Simulation summary

monoclinic ZrO2 [P21/c], Zr-site Ni, net spin 1 μB at charge -1 and 2 μB at charge -2 by DFT-HSE06 -> mass-weighted displacement ΔQ between the charge states (-1/-2) 2.17 amu^½ Å, largest displacement of an atom between the charge states (-1/-2) 0.24 Å
an O vacancy near the interface of HfO2 on GaAs(110), 2.0 Å into the amorphous HfO2 from interface 1, the upper (110) face of GaAs against HfO2, at a site bonded to 3 Hf by DFT-HSE06 (remark: one site in one model; the glass itself may hold the carrier; this method missed its lab check; includes rebonding) -> mass-weighted displacement ΔQ between the charge states (0/-2) 14.9 amu^½ Å
Hf1 O4 Zr1 [Pc], Hf-site Al, net spin 1 μB at charge 0 and 0 μB at charge -1 by DFT-r2SCAN (remark: the same atoms are lower as another defect) -> mass-weighted displacement ΔQ between the charge states (0/-1) 2.68 amu^½ Å, largest displacement of an atom between the charge states (0/-1) 0.18 Å
Al1 N1, Al-site Pt, net spin 2 μB at charge -1 and 1 μB at charge -2 by DD-r2SCAN -> mass-weighted displacement ΔQ between the charge states (-1/-2) 5.18 amu^½ Å, largest displacement of an atom between the charge states (-1/-2) 0.35 Å
Al vacancy near the interface of Si3N4 on polar Al0.25Ga0.75N surfaces, 3.9 Å into the Al0.25Ga0.75N from interface 2, the N face, (000-1), of Al0.25Ga0.75N against Si3N4, at a site bonded to 4 N by DFT-HSE06 (remark: one site in one model; the defect moves or rebonds away from this site; this method missed its lab check; includes rebonding) -> mass-weighted displacement ΔQ between the charge states (+3/+1) 11.5 amu^½ Å
4H-SiC [P63mc], Si-site Mg next to Si-site Ge, on the hexagonal site of Si and the quasi-cubic site of Si, net spin 3 μB at charge +1 and 2 μB at charge 0 by HISS (remark: the pair isn't bound at some charges) -> mass-weighted displacement ΔQ between the charge states (+1/0) 0.90 amu^½ Å, largest displacement of an atom between the charge states (+1/0) 0.06 Å
missing oxygen atom near the interface of o-Hf0.5Zr0.5O2(100) on a-Al2O3, 5.1 Å into the amorphous Al2O3 from interface 1, at a site bonded to 3 Al by DFT-HSE06 (remark: one site in one model; a nearby site is lower; a lower state of another sort isn't counted; a lower structure may be missing; this method missed its lab check; includes rebonding) -> mass-weighted displacement ΔQ between the charge states (+2/0) 9.9 amu^½ Å
c-BN, B interstitial, net spin 0 μB at charge +3 and 1 μB at charge +2 by HISS (remark: one charge is never the lowest (negative U)) -> mass-weighted displacement ΔQ between the charge states (+3/+2) 2.37 amu^½ Å, largest displacement of an atom between the charge states (+3/+2) 0.65 Å
Ga1 N1, vacancy on the Ga sublattice next to Ga-site Ca, net spin 2 μB at charge -2 and 1 μB at charge -3 by DD-r2SCAN (remark: one charge is never the lowest (negative U); the pair isn't bound at some charges) -> mass-weighted displacement ΔQ between the charge states (-2/-3) 1.71 amu^½ Å, largest displacement of an atom between the charge states (-2/-3) 0.11 Å
low quartz (SiO2), Si-site P next to O-site C, net spin 1 μB at charge +2 and 2 μB at charge +1, in a metastable form at charge +1 by DD-r2SCAN (remark: one charge is never the lowest (negative U); it has rearranged away from the named sites; the pair isn't bound at some charges) -> mass-weighted displacement ΔQ between the charge states (+2/+1) 10.82 amu^½ Å, largest displacement of an atom between the charge states (+2/+1) 0.76 Å
hexagonal La2O3, La-site Sb, net spin 1 μB at charge -1 and 0 μB at charge -2, in a metastable form at charge -2 by DD-r2SCAN (remark: one charge is never the lowest (negative U)) -> mass-weighted displacement ΔQ between the charge states (-1/-2) 3.80 amu^½ Å, largest displacement of an atom between the charge states (-1/-2) 0.29 Å
interstitial H near the interface of ZrO2/SiO2 on Si(001), 1.4 Å into the amorphous ZrO2 from interface 3, the second interface of SiO2 with ZrO2, bonded to 1 O at charge +1, bonded to 2 Zr at charge -1 by DFT-HSE06 (remark: one site in one model; one charge is only metastable; the H stays a proton, with its electrons on the stack's own atoms; not converged with the cell's size; this method missed its lab check; includes rebonding) -> mass-weighted displacement ΔQ between the charge states (0/-1) 16.8 amu^½ Å
monoclinic HfO2, H in an interstitial position next to Hf-site Y, net spin 1 μB at charge -1 and 0 μB at charge -2, in a metastable form at charge -1 by DFT-HSE06 (remark: one charge is never the lowest (negative U); the pair isn't bound at some charges) -> mass-weighted displacement ΔQ between the charge states (-1/-2) 3.99 amu^½ Å, largest displacement of an atom between the charge states (-1/-2) 0.48 Å
vacant oxygen site near the boundary between (001)-oriented SnO and its amorphous Al2O3 overlayer, 0.8 Å into the amorphous Al2O3 from interface 2, at a site bonded to 2 Al by HSE06+D3(BJ) (remark: one site in one model; one charge is only metastable; includes a wider rearrangement of the stack; not converged with the cell's size; a lower structure may be missing; this method missed its lab check; includes rebonding) -> mass-weighted displacement ΔQ between the charge states (+2/0) 20.1 amu^½ Å
β-Si3N4 [P63/m], O in an interstitial position next to Si-site P, net spin 1 μB at charge -2 and 0 μB at charge -3, in a metastable form at charge -3 by DFT-HSE06 (remark: one charge is never the lowest (negative U)) -> mass-weighted displacement ΔQ between the charge states (-2/-3) 8.20 amu^½ Å, largest displacement of an atom between the charge states (-2/-3) 1.11 Å
orthorhombic N2 O1 Si2 [Cmc21], Si-site Mn, net spin 2 μB at charge +1 and 3 μB at charge 0 by DFT-r2SCAN -> mass-weighted displacement ΔQ between the charge states (+1/0) 1.70 amu^½ Å, largest displacement of an atom between the charge states (+1/0) 0.27 Å
β-Ga2O3 [C2/m], Ga-site Be, on the Ga site with 4 O neighbours at a mean 1.84 Å, net spin 2 μB at charge +1 and 1 μB at charge 0 by DFT-HSE06 (remark: the same atoms are lower as another defect) -> mass-weighted displacement ΔQ between the charge states (+1/0) 2.53 amu^½ Å, largest displacement of an atom between the charge states (+1/0) 0.25 Å
N replacing O near the interface of an amorphous HfO2 layer on amorphous InGaZn4O7, 2.8 Å into the amorphous HfO2 from interface 2, at a site bonded to 3 Hf + 1 Zn by DFT-HSE06 (remark: one site in one model; a metastable level; includes a wider rearrangement of the stack; not converged with the cell's size; this method missed its lab check; includes rebonding) -> mass-weighted displacement ΔQ between the charge states (+4/+3) 22.2 amu^½ Å
Ga1 Sb1, vacancy on the Ga sublattice, net spin 1 μB at charge -2 and 0 μB at charge -3 by DFT-r2SCAN (remark: depends on the cell's size) -> mass-weighted displacement ΔQ between the charge states (-2/-3) 1.78 amu^½ Å, largest displacement of an atom between the charge states (-2/-3) 0.06 Å
Mg1 O1, Mg-site Os, net spin 0 μB at charge 0 and 1 μB at charge -1 by HISS -> mass-weighted displacement ΔQ between the charge states (0/-1) 2.09 amu^½ Å, largest displacement of an atom between the charge states (0/-1) 0.26 Å
H_i near the SiO2/GaN interface, both polar faces of GaN, 1.8 Å into the amorphous SiO2 from interface 1, the Ga face, (0001), of GaN against SiO2, bonded to 1 O at charge +1, bonded to 1 Si at charge -1 by DFT-HSE06 (remark: one site in one model; a metastable level; includes a wider rearrangement of the stack; the H stays a proton, with its electrons on the stack's own atoms; this method missed its lab check; includes rebonding) -> mass-weighted displacement ΔQ between the charge states (0/-1) 2.9 amu^½ Å
tetragonal SrTiO3 [I4/mcm], Ti-site Os, net spin 3 μB at charge +1 and 2 μB at charge 0 by DFT-HSE06 (remark: depends on the cell's size; may include a distortion of the host itself) -> mass-weighted displacement ΔQ between the charge states (+1/0) 1.47 amu^½ Å, largest displacement of an atom between the charge states (+1/0) 0.08 Å
interstitial O near the a-SiO2/a-InGaZnO4 interface, 4.7 Å into the amorphous InGaZnO4 from interface 1, bonded to 1 In + 1 O + 1 Zn at charge +2, bonded to 1 Ga + 1 In + 1 Zn at charge -2 by DFT-HSE06 (remark: one site in one model; a metastable level; the glass itself may hold the carrier; not converged with the cell's size; this method missed its lab check; includes rebonding) -> mass-weighted displacement ΔQ between the charge states (0/-1) 17.9 amu^½ Å
Si, C in an interstitial position next to a substitutional Au impurity, net spin 1 μB at charge 0 and 0 μB at charge -1 by DFT-r2SCAN (remark: the spin is unsure; the same atoms are lower as another defect; may be a broken-symmetry spin state) -> mass-weighted displacement ΔQ between the charge states (0/-1) 1.07 amu^½ Å, largest displacement of an atom between the charge states (0/-1) 0.07 Å
interstitial O near the interface of HfO2/SiO2 on Si(110), 1.1 Å into the amorphous SiO2 from interface 1, the upper (110) face of Si against SiO2, bonded to 2 Si at charge 0, bonded to 2 Si at charge -2 by DFT-HSE06 (remark: one site in one model; one charge is only metastable; its rebonding leaves an atom further out short of a bond; the defect moves or rebonds away from this site; this method missed its lab check; includes rebonding) -> mass-weighted displacement ΔQ between the charge states (0/-2) 13.1 amu^½ Å
interstitial O near the a-HfO2/a-Al2O3 interface, 1.5 Å into the amorphous Al2O3 from interface 1, bonded to 2 O at charge +2, bonded to 2 Al + 1 Hf at charge -2 by DFT-HSE06 (remark: one site in one model; a metastable level; not converged with the cell's size; this method missed its lab check; includes rebonding) -> mass-weighted displacement ΔQ between the charge states (0/-1) 15.6 amu^½ Å
interstitial O near the a-HfO2/a-In3GaZn2O8 interface, 5.1 Å into the amorphous HfO2 from interface 1, bonded to 2 Hf + 1 O at charge 0, bonded to 3 Hf at charge -2 by DFT-HSE06 (remark: one site in one model; a metastable level; includes a wider rearrangement of the stack; this method missed its lab check; includes rebonding) -> mass-weighted displacement ΔQ between the charge states (0/-1) 15.8 amu^½ Å
cubic Y2O3, Y-site Ge, on the Y site with 6 O neighbours at a mean 2.28 Å, net spin 0 μB at charge +1 and 1 μB at charge 0 by HISS (remark: one charge is never the lowest (negative U)) -> mass-weighted displacement ΔQ between the charge states (+1/0) 5.09 amu^½ Å, largest displacement of an atom between the charge states (+1/0) 0.92 Å
zinc-blende InP [F-43m], interstitial P, net spin 0 μB at charge +3 and 1 μB at charge +2 by DFT-HSE06 (remark: one charge is never the lowest (negative U)) -> mass-weighted displacement ΔQ between the charge states (+3/+2) 5.31 amu^½ Å, largest displacement of an atom between the charge states (+3/+2) 0.60 Å
nitrogen vacancy near the interface of (0001)-oriented GaN with HfO2, 0.9 Å into the GaN from interface 2, the N face, (000-1), of GaN against HfO2, at a site bonded to 3 Ga + 1 Hf by DFT-HSE06 (remark: one site in one model; the defect moves or rebonds away from this site; includes a wider rearrangement of the stack; this method missed its lab check; includes rebonding) -> mass-weighted displacement ΔQ between the charge states (+3/-1) 28.0 amu^½ Å
Ga1 P1, Ga-site As, net spin 0 μB at charge +2 and 1 μB at charge +1 by DFT-r2SCAN (remark: the same atoms are lower as another defect) -> mass-weighted displacement ΔQ between the charge states (+2/+1) 1.40 amu^½ Å, largest displacement of an atom between the charge states (+2/+1) 0.09 Å
alpha-Al2O3 [R-3c], interstitial Ag, net spin 1 μB at charge 0 and 0 μB at charge -1, in a metastable form at charge 0 by DFT-HSE06 (remark: one charge is never the lowest (negative U)) -> mass-weighted displacement ΔQ between the charge states (0/-1) 4.40 amu^½ Å, largest displacement of an atom between the charge states (0/-1) 0.61 Å